Calculated properties

SrAlGaTe4 [I222] / HSE06 (remark: doubtful: it includes the strain energy of another functional's geometry) / ΔE_mix vs. I422 SrAl2Te4 and I422 SrGa2Te4 0.772 meV/atom